Simulation summary

Cs4PbCl6 (R-3c) by r2SCAN+rVV10 → vibrational free energy (50 K) 15 meV/atom, vibrational free energy (100 K) 6 meV/atom, vibrational free energy (200 K) -28 meV/atom, vibrational free energy (298 K) -74 meV/atom, vibrational free energy (600 K) -258 meV/atom, vibrational free energy (1000 K) -562 meV/atom